Calculated properties

HSE gives NiCoSrBaO6 (space group No. 216) (remark: doubtful) a calculated Eg of 0.62 eV.
HSE gives Al2CuAsS2 (space group No. 119) (on the lattice of CuGa2AsS2) a calculated Eg of 2.00 eV.
SOGGA gives In4GaP2As3 (space group No. 44) an enthalpy of formation of -0.17 eV per atom.
PET-OMat-S (machine-learned potential) predicts that ordered Al0.5Ga0.5N (space group No. 26) has a volume of 11.2 Å^3/atom.